Computed values

According to r2SCAN meta-GGA, rock-salt lanthanum monosulphide (under biaxial strain of -1% in the (001) plane) has a resistivity–mean free path product in the basal plane of 10.97 10⁻¹⁶ Ω m², a product of resistivity and electron mean free path along the c direction of 11.47 10⁻¹⁶ Ω m², a ΔE vs. the undeformed cell of 3.667 meV per atom and a direction-averaged in-plane stress σip (positive for tension) of -2.365 GPa.
According to optB88-vdW, cubic Ta (elemental tantalum) (Im-3m) ((001)-plane biaxial strain: +3%, cell clamped out of plane) has a resistivity–mean free path product in the basal plane of 4.506 10⁻¹⁶ Ω m², a product of resistivity and electron mean free path along the c direction of 4.215 10⁻¹⁶ Ω m², a ΔE vs. the undeformed cell of 42.10 meV per atom and a direction-averaged in-plane stress σip (positive for tension) of 11.25 GPa.
At the r2SCAN meta-GGA level, bcc molybdenum ((001)-plane biaxial strain: +1.6%, cell clamped out of plane) shows a resistivity–mean free path product in the basal plane of 6.607 10⁻¹⁶ Ω m², a product of resistivity and electron mean free path along the c direction of 6.494 10⁻¹⁶ Ω m², a ΔE vs. the undeformed cell of 15.76 meV per atom and a direction-averaged in-plane stress σip (positive for tension) of 9.622 GPa.
According to r2SCAN meta-GGA, tetragonal Ti2Ag (I4/mmm) has a resistivity–mean free path product in the basal plane of 18.06 10⁻¹⁶ Ω m² and a product of resistivity and electron mean free path along the c direction of 10.78 10⁻¹⁶ Ω m².
According to r2SCAN meta-GGA, α-lanthanum carbide (under biaxial strain of +1% in the (001) plane) has a resistivity–mean free path product in the basal plane of 15.27 10⁻¹⁶ Ω m² and a product of resistivity and electron mean free path along the c direction of 9.748 10⁻¹⁶ Ω m².
At the GGA-PBEsol level, ZrNb2CN2 (I4/mmm) shows a resistivity–mean free path product in the basal plane of 5.915 10⁻¹⁶ Ω m², a product of resistivity and electron mean free path along the c direction of 13.37 10⁻¹⁶ Ω m², an isotropic Poisson ratio (VRH) of 0.267, a speed of sound (longitudinal, polycrystalline) of 8.063 km/s, a polycrystalline shear wave velocity of 4.549 km/s and an elastic-constant Debye temperature TD of 673.9 K.
According to r2SCAN meta-GGA, WC-type tungsten mononitride has a resistivity–mean free path product in the basal plane of 5.346 10⁻¹⁶ Ω m² and a product of resistivity and electron mean free path along the c direction of 5.049 10⁻¹⁶ Ω m².
At the r2SCAN meta-GGA level, gamma-CuTi-type ZrAg (at a pressure of 3 GPa) shows a resistivity–mean free path product in the basal plane of 11.85 10⁻¹⁶ Ω m² and a product of resistivity and electron mean free path along the c direction of 16.34 10⁻¹⁶ Ω m².
According to GGA-PBEsol, rhombohedral TiNbMoC2 (R3m) has a resistivity–mean free path product in the basal plane of 14.65 10⁻¹⁶ Ω m², a product of resistivity and electron mean free path along the c direction of 14.67 10⁻¹⁶ Ω m², an isotropic Poisson ratio (VRH) of 0.261, a speed of sound (longitudinal, polycrystalline) of 7.676 km/s, a polycrystalline shear wave velocity of 4.362 km/s and an elastic-constant Debye temperature TD of 632.3 K.
At the r2SCAN meta-GGA level, hexagonal LiAg (P-6m2) shows a resistivity–mean free path product in the basal plane of 8.732 10⁻¹⁶ Ω m² and a product of resistivity and electron mean free path along the c direction of 10.80 10⁻¹⁶ Ω m².
According to GGA-PBEsol, Cu3Au-type ZrIr3 ((001)-plane biaxial strain: +3%, cell clamped out of plane) has a resistivity–mean free path product in the basal plane of 8.310 10⁻¹⁶ Ω m², a product of resistivity and electron mean free path along the c direction of 7.505 10⁻¹⁶ Ω m², a ΔE vs. the undeformed cell of 52.27 meV per atom and a direction-averaged in-plane stress σip (positive for tension) of 17.01 GPa.
At the GGA-PBEsol level, B1 zirconium(III) nitride (under biaxial strain of +1.2% in the (001) plane) shows a resistivity–mean free path product in the basal plane of 6.794 10⁻¹⁶ Ω m², a product of resistivity and electron mean free path along the c direction of 6.579 10⁻¹⁶ Ω m², a ΔE vs. the undeformed cell of 6.651 meV per atom and a direction-averaged in-plane stress σip (positive for tension) of 7.149 GPa.
According to vdW-DF-cx, gamma titanium monoaluminide (at a pressure of 6 GPa) has a resistivity–mean free path product in the basal plane of 7.730 10⁻¹⁶ Ω m² and a product of resistivity and electron mean free path along the c direction of 10.03 10⁻¹⁶ Ω m².
At the r2SCAN meta-GGA level, tetragonal W2Al3 (I4/mmm) shows a resistivity–mean free path product in the basal plane of 12.06 10⁻¹⁶ Ω m², a product of resistivity and electron mean free path along the c direction of 17.43 10⁻¹⁶ Ω m² and an isotropic Poisson ratio (VRH) of 0.309.
At the r2SCAN meta-GGA level, rhombohedral Ba2N (dibarium nitride) (R-3m) (at a pressure of 1 GPa) shows a resistivity–mean free path product in the basal plane of 25.34 10⁻¹⁶ Ω m² and a product of resistivity and electron mean free path along the c direction of 131.3 10⁻¹⁶ Ω m².
According to r2SCAN meta-GGA, TiCd (P4/nmm) (+3% biaxial strain in the (001) plane) has a resistivity–mean free path product in the basal plane of 15.30 10⁻¹⁶ Ω m², a product of resistivity and electron mean free path along the c direction of 15.04 10⁻¹⁶ Ω m² and a direction-averaged in-plane stress σip (positive for tension) of 3.709 GPa.
According to GGA-PBEsol, Lu (P63/mmc) (-2% uniaxial strain along [0001]) has a resistivity–mean free path product in the basal plane of 13.54 10⁻¹⁶ Ω m², a product of resistivity and electron mean free path along the c direction of 5.688 10⁻¹⁶ Ω m², a ΔE vs. the undeformed cell of 3.342 meV per atom and a σ (uniaxial, tension positive) of -1.988 GPa.
At the GGA-PBEsol level, AuCu3-type YIn3 (Pm-3m) (under biaxial strain of -0.5% in the (001) plane) shows a resistivity–mean free path product in the basal plane of 10.66 10⁻¹⁶ Ω m², a product of resistivity and electron mean free path along the c direction of 11.17 10⁻¹⁶ Ω m², a ΔE vs. the undeformed cell of 0.531 meV per atom and a direction-averaged in-plane stress σip (positive for tension) of -0.678 GPa.
At the RPBE level, fluorite-type cobalt disilicide (Fm-3m) (-2% uniaxial strain parallel to [001]) shows a resistivity–mean free path product in the basal plane of 9.189 10⁻¹⁶ Ω m², a product of resistivity and electron mean free path along the c direction of 9.818 10⁻¹⁶ Ω m², a ΔE vs. the undeformed cell of 2.113 meV per atom and a σ (uniaxial, tension positive) of -2.643 GPa.
At the r2SCAN meta-GGA level, tetragonal TiPd2 (I4/mmm) shows a resistivity–mean free path product in the basal plane of 9.151 10⁻¹⁶ Ω m² and a product of resistivity and electron mean free path along the c direction of 22.96 10⁻¹⁶ Ω m².
According to r2SCAN meta-GGA, Ti2CuIn (I4/mmm) has a resistivity–mean free path product in the basal plane of 5.734 10⁻¹⁶ Ω m² and a product of resistivity and electron mean free path along the c direction of 12.41 10⁻¹⁶ Ω m².
At the RPBE level, hexagonal AlCu (P-6m2) shows a resistivity–mean free path product in the basal plane of 12.80 10⁻¹⁶ Ω m² and a product of resistivity and electron mean free path along the c direction of 12.15 10⁻¹⁶ Ω m².
According to GGA-PBEsol, NiAs-type nickel monoselenide has a resistivity–mean free path product in the basal plane of 10.78 10⁻¹⁶ Ω m² and a product of resistivity and electron mean free path along the c direction of 5.848 10⁻¹⁶ Ω m².
At the r2SCAN meta-GGA level, fluorite-type lutetium dihydride (under biaxial strain of +0.75% in the (001) plane) shows a resistivity–mean free path product in the basal plane of 13.93 10⁻¹⁶ Ω m², a product of resistivity and electron mean free path along the c direction of 14.11 10⁻¹⁶ Ω m², a ΔE vs. the undeformed cell of 0.641 meV per atom and a direction-averaged in-plane stress σip (positive for tension) of 1.270 GPa.
At the GGA-PBE level, hcp hafnium metal (P6_3/mmc) (at a pressure of 4 GPa) shows a resistivity–mean free path product in the basal plane of 15.12 10⁻¹⁶ Ω m² and a product of resistivity and electron mean free path along the c direction of 11.33 10⁻¹⁶ Ω m².
At the GGA-PBEsol level, hexagonal ZrTiN2 (P-6m2) shows a resistivity–mean free path product in the basal plane of 22.75 10⁻¹⁶ Ω m² and a product of resistivity and electron mean free path along the c direction of 8.023 10⁻¹⁶ Ω m².
According to GGA-PBEsol, L10 AuCu has a resistivity–mean free path product in the basal plane of 7.909 10⁻¹⁶ Ω m² and a product of resistivity and electron mean free path along the c direction of 8.738 10⁻¹⁶ Ω m².
According to r2SCAN meta-GGA, tetragonal Hf2Pd (I4/mmm) ((001)-plane biaxial strain: +1%, cell clamped out of plane) has a resistivity–mean free path product in the basal plane of 12.09 10⁻¹⁶ Ω m², a product of resistivity and electron mean free path along the c direction of 12.79 10⁻¹⁶ Ω m², a ΔE vs. the undeformed cell of 3.908 meV per atom and a direction-averaged in-plane stress σip (positive for tension) of 3.203 GPa.
According to GGA-PBEsol, WMo2 (I4/mmm) has a resistivity–mean free path product in the basal plane of 6.792 10⁻¹⁶ Ω m² and a product of resistivity and electron mean free path along the c direction of 6.479 10⁻¹⁶ Ω m².
At the GGA-PBEsol level, rock-salt lanthanum monotelluride (under biaxial strain of -4.5% in the (111) plane) shows a resistivity–mean free path product in the basal plane of 14.86 10⁻¹⁶ Ω m², a product of resistivity and electron mean free path along the c direction of 14.63 10⁻¹⁶ Ω m², a ΔE vs. the undeformed cell of 16.20 meV per atom and a direction-averaged in-plane stress σip (positive for tension) of -1.866 GPa.
At the rVV10 level, Cu (Fm-3m) (-2.4% biaxial strain in the (001) plane) shows a resistivity–mean free path product in the basal plane of 6.810 10⁻¹⁶ Ω m², a product of resistivity and electron mean free path along the c direction of 6.636 10⁻¹⁶ Ω m², a ΔE vs. the undeformed cell of 6.531 meV per atom and a direction-averaged in-plane stress σip (positive for tension) of -3.765 GPa.
According to r2SCAN meta-GGA, Pt3Ir (P-6m2) (on the lattice of Ru3Ir) has a resistivity–mean free path product in the basal plane of 4.606 10⁻¹⁶ Ω m² and a product of resistivity and electron mean free path along the c direction of 5.454 10⁻¹⁶ Ω m².